formula  symmetry  system  experiment  method  remark  result
delta′-Ti2N  -  (110) surface, 7.3 Å thick layer  -  DFT-PBE  -  N(E) within ~0.2 eV of EF 0.899 states/eV per atom
PdTe2  -  (10-10) film, ~11 Å thick, outermost Te replaced by S  -  PW91  -  N(E) within ~0.2 eV of EF 0.420 states/eV per atom
orthorhombic W2Co2BAs  Pmn2_1  -  -  MACE-MPA-0 (machine-learned potential)  -  bulk elastic modulus 307 GPa
fcc Ni  -  (001) surface, 13.9 Å thick layer  Ni (Fm-3m): mean surface energy = 2.28 J/m²  DFT-PBEsol  -  specific surface energy 2.65 J/m²
HfZr2S6  -  sheet  -  DFT-r2SCAN  -  conduction band minimum below the vacuum level 5.18 eV
rhombohedral Mn2SeTe  R3m  -  -  PET-OMat-S (machine-learned potential)  not the ground state  bulk elastic modulus 35 GPa
trigonal Sn3Ge6SeS5Te3  P31m  -  -  DFT (LDA)  -  calculated energy gap 0.41 eV
trigonal MgZn3O4  P3m1  v_Mg^{0} center, 32-atom supercell at -2% equibiaxial strain parallel to (0001), pure elements as reservoirs  -  PET-OMat-S+D3(BJ) (machine-learned potential)  -  formation energy 8.16 eV
monoclinic Al2PAs  Pm  Te_As center (site 2 of 3), 1-in-12 replacement  -  DFT-r2SCAN  -  unit-cell edge length a 6.856 Å; lattice constant b 3.949 Å; c 9.679 Å; mean dopant–neighbour distance over the 4 closest atoms 2.666 Å; relative change in mean atomic volume 0.712 %
monoclinic AgAlSeTe  Cc  (010) surface, 13.2 Å thick layer  -  DFT-PBE  -  ionization energy 5.43 eV
rhombohedral In4Te3  R-3m  -  In4Te3 (In4Se3 type, orthorhombic, Pnnm): band gap = 0.48 eV (direct)  DFT (LDA)  -  calculated energy gap 0.00 eV
trigonal Ge2Si  P3m1  -  -  PBE0  -  calculated largest energy gap near the Fermi level 1.483 eV; calculated energy gap between occupied and unoccupied states 1.483 eV
monoclinic RbK5Cl6  C2/m  (010) surface, 20.0 Å thick layer  -  HSE06@PBE  -  ionization energy 6.87 eV
rock-salt CsI  -  Cl_I center, 1-in-16 replacement  -  DFT-PBEsol  -  ΔE_sub -0.47 eV
orthorhombic tridymite (SiO2)  C2221  (110) surface, 4.4 Å film  SiO2 (amorphous): electron affinity = 0.9 eV (300 K, approximate)  DFT (LDA)  -  conduction band minimum below the vacuum level 3.30 eV
orthorhombic FeNiB  Ima2  B_Ni^{0} center, pure-element reservoirs, 24-atom supercell  -  DFT-PBEsol  -  formation energy 1.20 eV